{"compound": "Cd5SrSe6", "space_group": "C2/m", "method": "PET-OMat-S (machine-learned potential)", "remark": "without LO-TO splitting", "highest Γ-point phonon frequency [cm⁻¹]": 164}
{"compound": "Pb2La2ZnW2O12", "space_group": "R-3", "method": "CHGNet 0.3.0 (machine-learned potential)", "remark": "without LO-TO splitting", "highest Γ-point phonon frequency [cm⁻¹]": 724}
{"compound": "ordered Cd0.8Hg0.2S0.8Te0.2", "space_group": "Imm2", "method": "PBEsol", "remark": "without LO-TO splitting", "highest Γ-point phonon frequency [cm⁻¹]": 272}
{"compound": "NiCoAl3", "space_group": "P3m1", "method": "PBEsol", "remark": "without LO-TO splitting", "highest Γ-point phonon frequency [cm⁻¹]": 383}